{"compound": "4H-SiC(0001), with one H on each top Si atom, after adsorbing 3.1 HF per nm²", "system": "0.98 nm^2 surface supercell", "method": "r²SCAN+rVV10", "remark": "a rebuilt layer, which a real surface needn't reach; from a provisional projection; on the hexagonally stacked one of this polytype's two terraces", "mean H-C ICOHP for added H bonded to 1 C [eV]": -8.13, "average covalent bond order ICOBI between H and C for newly added H bonded to 1 C": 0.93}